DFT results

| Crystal | Space group | Case | lab value | Functional | Remark | Result |
|---|---|---|---|---|---|---|
| BiP3Se2Te4 | Imm2 | at 4 GPa | - | PBEsol | - | density of states within about 0.2 eV of the Fermi energy 0.501 states/eV per atom |
| TiNiAl2 | I4/mmm | uniaxial strain ε = +1.5% along [001] | - | BLYP | - | net magnetic moment μ 0.29 μ_B/atom |
| Ag2InGaTe4 | C2 | - | - | PET-OMat-S (machine-learned potential) | - | mean atomic volume 33.4 Å³ per atom |
| TaReSSe3 | P3m1 | - | - | PBE+D3(BJ) | - | density of states within about 0.2 eV of the Fermi energy 0.708 states/eV per atom; spin polarization P close to the Fermi level 12.20 %; largest local magnetic moment (spin contribution) 0.235 Bohr magnetons |
| ordered PbS0.5Se0.5 | R3m | - | - | PBE | - | mean atomic volume 37.2 Å³ per atom |
| WO3 | Cmcm | -3% strain along the [100] axis, no transverse cell relaxation | - | MACE-MPA-0 (machine-learned potential) | - | strain-induced change in total energy 11.08 meV atom⁻¹; uniaxial stress (+ tensile, − compressive) -8.673 GPa |
| ordered PbS0.8Te0.2 | I4/m | - | - | SevenNet-l3i5 (machine-learned potential) | - | E_form -0.49 eV/atom |
| ZrGeO4 | P4/nbm | - | - | PBEsol | - | E_form -2.62 eV/atom |
| SrHfO3 | Imma | (001) biaxial strain, ε = -3% | unstrained SrHfO3 (orthorhombic perovskite, Pnma): density = 7.6 g/cm³ | PBE | - | lattice parameter along the a axis 5.671 Å; b-axis lattice constant 7.963 Å; c-axis length 5.964 Å; mass density 7.748 g/cm^3; mean nearest-neighbour (NN) spacing 2.158 Å; shortest O–neighbor distance in the first coordination shell 2.057 Å |
| BiFe2AlO6 | R3 | +3.6% shear strain between [1-100] and [0001] | - | HSE06 | - | calculated band gap Eg 2.55 eV |
| InAlC | F-43m | - | - | r2SCAN+SOC | - | E_form 1.18 eV/atom |
| Sn4S3Te5 | Pm | - | - | PET-OMat-S (machine-learned potential) | doubtful: it includes the strain energy of another functional's geometry | E_form -0.16 eV/atom |